When AgHg2BTe4 [#82] is calculated with PET-OMat-S (machine-learned potential), the lowest optical phonon frequency at Γ (imaginary shown as negative) is 19.30 cm-1.
When Y3Cu2Al [#123] is calculated with SevenNet-l3i5 (machine-learned potential), the elastic constant C44 is 23.17 GPa, the VRH Poisson's ratio is 0.353, the longitudinal wave speed c_L in a polycrystal is 4.341 km s⁻¹, the aggregate shear-wave velocity V_S is 2.071 km s⁻¹ and the elastic Debye temperature θ_D is 247.9 K.
When TiW2N3 [#155] is calculated with SCAN (remark: doubtful: it includes the strain energy of another functional's geometry), the formation energy per atom is -0.87 eV/atom.
When V3Mo5 [#229] is calculated with PET-OMat-S (machine-learned potential), the lowest optical phonon frequency at Γ (imaginary shown as negative) is 179.3 cm-1.
We ran PBEsol0 on zinc oxide [#216] (uniaxial strain ∥ [001]: -1.2%) and found that its lowest optical phonon frequency at Γ (imaginary shown as negative) is 403.0 cm-1.
When Nb3Pd2 [#139] (+3% isotropic strain within the (001) plane) is calculated with r2SCAN, the V/N is 17.1 Å3/atom.
We ran HSE06 on chalcopyrite zinc tin nitride (+1% biaxial strain parallel to (001), zero out-of-plane strain) and found that its computed bandgap is 1.16 eV.
We ran revM11 on Rb2AuBr [R-3m] (on the lattice of Rb2AuCl) and found that its computed E_g^dir is 7.551 eV.
When ZrAsSe [#71] is calculated with HSE06 (remark: without LO-TO splitting), the highest optical phonon frequency at Γ is 268 cm-1.
We ran r2SCAN+SOC on Ir4Sb4TeSe3 [R3] (remark: doubtful: it includes the strain energy of another functional's geometry) and found that its formation energy per atom is -0.49 eV/atom.
When MoCu2Ni [#123] is calculated with r2SCAN+rVV10 (remark: doubtful: a missing or small moment may come from starting with too little spin, or none), the N(E) within ~0.2 eV of E_F is 1.316 states/eV per atom and the mean magnitude of the group velocity on the Fermi surface is 2.709 10⁵ m/s.
We ran PBEsol on Hg3ZnSTe3 [R3m] and found that its formation energy per atom is -0.19 eV/atom.